- Ni2Cu3(110) surface [I4/mmm], 7.0 Å film: DFT-PBEsol (remark: doubtful) density of states within about 0.2 eV of the Fermi energy 1.009 states/eV per atom